HISS gives SmNaTe2 (space group R-3m) a largest single-site spin moment (m_max) of 5.074 μB.